Calculated properties

hydroxylated m-HfO2(001) at a bridging OH coverage of 7.6 nm⁻², surface Hf atom (bonded to 6 O, and to O of the adsorbate; 1.1 Å below the adsorbate-free surface's top heavy atom) beside intact adsorbed H2O2, adsorbed at an areal density of 0.95/nm² / HSE06 ΔSCF on r²SCAN+rVV10 geometries (remark: its lab check passed, but had no case like this; its calibration, in a metal, may not carry over; less sure for a transition metal in a compound) / binding energy E_b of the hafnium 4f7/2 level with respect to the vacuum level of the surface without adsorbates (calibrated to one measured line): 21.40 eV